{"formula": "trigonal Ga2Bi2S5", "sg": "No. 164", "xc": "DFT (LDA)", "N(E) within ~0.2 eV of EF [states/eV per atom]": 0.179}
{"formula": "orthorhombic Pb2MgZnSe4", "sg": "No. 47", "xc": "MACE-MPA-0 (machine-learned potential)", "lowest q = 0 optical phonon frequency ν_opt (minus sign if imaginary) [1/cm]": -91.74}
{"formula": "monoclinic Y2WMoSi2C", "sg": "No. 8", "xc": "DFT (LDA)", "computed E_gap [eV]": 0.00}
{"formula": "tetragonal Cs4KCuO2S", "sg": "No. 123", "xc": "SCAN+rVV10", "computed E_gap [eV]": 1.11}
{"formula": "trigonal Y2Ni4In3", "sg": "No. 164", "xc": "SevenNet-l3i5 (machine-learned potential)", "formation enthalpy [eV/atom]": -0.33}
{"formula": "ThCr2Si2-type BaRu2As2", "sg": "No. 139", "case": "on the lattice of BaMn2As2", "xc": "DFT (LDA)", "N(E) within ~0.2 eV of EF [states/eV per atom]": 0.523}
{"formula": "orthorhombic VPdAu", "sg": "No. 47", "case": "-1% uniaxial strain along [001]", "xc": "OFR2", "computed E_gap [eV]": 0.00}
{"formula": "monoclinic BaFe2Sb4O14", "sg": "No. 15", "xc": "MACE-MPA-0 (machine-learned potential)", "average volume per atom [Å³/atom]": 15.3}
{"formula": "tetragonal Ru4FeAl3", "sg": "No. 123", "xc": "DFT (r2SCAN)", "average volume per atom [Å³/atom]": 13.1}
{"formula": "orthorhombic Hf4Fe3Rh", "sg": "No. 47", "xc": "mBEEF", "N(E) within ~0.2 eV of EF [states/eV per atom]": 0.548, "spin polarisation in the vicinity of the Fermi level [%]": 49.67, "largest on-site spin moment [μB]": 1.026}
{"formula": "tetragonal CaTa7O9", "sg": "No. 123", "xc": "DFT (r2SCAN)", "K0 [GPa]": 237}
{"formula": "monoclinic In5BP6", "sg": "No. 12", "xc": "DFT (r2SCAN)", "N(E) within ~0.4 eV of EF [states/eV per atom]": 0.296}